Simulation summary

- amorphous Si65P15Ca10Y10 oxide: r²SCAN with HSE06's shift (remark: a learned potential made the glass) calculated Tauc band gap 6.939 eV, index of refraction at 633 nm 1.542
- a-In-Hf-W-O (cation ratio In:Hf:W = 61:28:11): r²SCAN with HSE06's shift (remark: a learned potential made the glass) calculated Tauc band gap 3.528 eV, index of refraction at 633 nm 2.091
- a-(Hf0.75Ti0.25)O2: r²SCAN with HSE06's shift (remark: a learned potential made the glass) calculated Tauc band gap 4.275 eV, index of refraction at 633 nm 2.168
- a-Se-Ge-In-Te (23 at.% Ge, 18 at.% In and 7 at.% Te, balance Se): r²SCAN with HSE06's shift (remark: a learned potential made the glass; this method failed a lab check: Tauc gap, between like materials) calculated Tauc band gap 1.139 eV
- a-Al-Si-B-Zr-O (cation ratio Al:Si:B:Zr = 48:24:19:9): r²SCAN with HSE06's shift (remark: a learned potential made the glass) calculated Tauc band gap 5.621 eV, index of refraction at 633 nm 1.643
- amorphous Al36La33Hf31 oxynitride with 26% N: r²SCAN with HSE06's shift (remark: a learned potential made the glass) calculated Tauc band gap 4.117 eV, index of refraction at 633 nm 2.106
- amorphous Ta84Sc10Mg6 oxide: r²SCAN with HSE06's shift (remark: a learned potential made the glass) calculated Tauc band gap 4.710 eV, index of refraction at 633 nm 2.102
- a-Al18.5Hf11.8La9.3Zr2.5O33N24.9: r²SCAN with HSE06's shift (remark: a learned potential made the glass) calculated Tauc band gap 3.573 eV, index of refraction at 633 nm 2.186
- a-Ti-Hf-Nb-O (cation ratio Ti:Hf:Nb = 53:38:9): r²SCAN with HSE06's shift (remark: a learned potential made the glass) calculated Tauc band gap 4.123 eV, index of refraction at 633 nm 2.275
- amorphous Al70Hf16Si14 oxide: r²SCAN with HSE06's shift (remark: a learned potential made the glass) calculated Tauc band gap 6.043 eV, index of refraction at 633 nm 1.737
- a-La-Hf-Al-O (cation ratio La:Hf:Al = 66:29:5): r²SCAN with HSE06's shift (remark: a learned potential made the glass) calculated Tauc band gap 5.219 eV, index of refraction at 633 nm 2.047
- a-Si-P-Al-O (cation ratio Si:P:Al = 58:24:18): r²SCAN with HSE06's shift (remark: a learned potential made the glass) calculated Tauc band gap 7.460 eV, index of refraction at 633 nm 1.486
- a-Al-B-Ti-O (cation ratio Al:B:Ti = 72:20:8): r²SCAN with HSE06's shift (remark: a learned potential made the glass) calculated Tauc band gap 4.235 eV, index of refraction at 633 nm 1.702
- amorphous Si90Ca10 oxide: r²SCAN with HSE06's shift (remark: a learned potential made the glass) calculated Tauc band gap 7.205 eV, index of refraction at 633 nm 1.497
- a-Si-Zn-O (cation ratio Si:Zn = 72:28): r²SCAN with HSE06's shift (remark: a learned potential made the glass) calculated Tauc band gap 4.879 eV, index of refraction at 633 nm 1.538
- a-Si25.9Al8.5B6.1O31.6N28: r²SCAN with HSE06's shift (remark: a learned potential made the glass) calculated Tauc band gap 5.092 eV, index of refraction at 633 nm 1.744
- a-Si-Al-O (cation ratio Si:Al = 91:9): r²SCAN with HSE06's shift (remark: a learned potential made the glass) calculated Tauc band gap 7.500 eV, index of refraction at 633 nm 1.478
- a-Hf-Mg-Al-O (cation ratio Hf:Mg:Al = 85:10:5): r²SCAN with HSE06's shift (remark: a learned potential made the glass) calculated Tauc band gap 5.520 eV, index of refraction at 633 nm 2.060
- a-Si-Mg-O (cation ratio Si:Mg = 76:24): r²SCAN with HSE06's shift (remark: a learned potential made the glass) calculated Tauc band gap 6.507 eV, index of refraction at 633 nm 1.508
- amorphous Al56Si34Ge10 oxide: r²SCAN with HSE06's shift (remark: a learned potential made the glass) calculated Tauc band gap 5.378 eV, index of refraction at 633 nm 1.602
- amorphous As17Se58Te13S12: r²SCAN with HSE06's shift (remark: a learned potential made the glass; this method failed a lab check: Tauc gap, between like materials) calculated Tauc band gap 1.301 eV
- amorphous Si59Al33Li8 oxide: r²SCAN with HSE06's shift (remark: a learned potential made the glass) calculated Tauc band gap 6.645 eV, index of refraction at 633 nm 1.520
- a-Sn-Ge-Zn-O (cation ratio Sn:Ge:Zn = 73:15:12): r²SCAN with HSE06's shift (remark: a learned potential made the glass) calculated Tauc band gap 2.344 eV, index of refraction at 633 nm 2.039
- amorphous Ge22In9Te69: r²SCAN with HSE06's shift (remark: a learned potential made the glass; this method failed a lab check: Tauc gap, between like materials) calculated Tauc band gap 0.644 eV
- amorphous Ta84Ba16 oxide: r²SCAN with HSE06's shift (remark: a learned potential made the glass) calculated Tauc band gap 4.767 eV, index of refraction at 633 nm 2.026
- amorphous Hf62La24Al14 oxide: r²SCAN with HSE06's shift (remark: a learned potential made the glass) calculated Tauc band gap 5.588 eV, index of refraction at 633 nm 2.025
- a-Ta-Ba-Hf-O (cation ratio Ta:Ba:Hf = 75:17:8): r²SCAN with HSE06's shift (remark: a learned potential made the glass) calculated Tauc band gap 4.801 eV, index of refraction at 633 nm 2.050
- amorphous Hf51Y23Zr15Si11 oxynitride with 16% N: r²SCAN with HSE06's shift (remark: a learned potential made the glass) calculated Tauc band gap 4.146 eV, index of refraction at 633 nm 2.151
- a-Si-Ca-O (cation ratio Si:Ca = 69:31): r²SCAN with HSE06's shift (remark: a learned potential made the glass) calculated Tauc band gap 6.402 eV, index of refraction at 633 nm 1.555
- a-Zr-Hf-Ti-La-O (cation ratio Zr:Hf:Ti:La = 55:21:15:9): r²SCAN with HSE06's shift (remark: a learned potential made the glass) calculated Tauc band gap 4.511 eV, index of refraction at 633 nm 2.181
- a-B-Si-Y-O (cation ratio B:Si:Y = 55:24:21): r²SCAN with HSE06's shift (remark: a learned potential made the glass) calculated Tauc band gap 6.783 eV, index of refraction at 633 nm 1.632
- a-Se-Ge-S (36 at.% Ge and 22 at.% S, balance Se): r²SCAN with HSE06's shift (remark: a learned potential made the glass; this method failed a lab check: Tauc gap, between like materials) calculated Tauc band gap 1.645 eV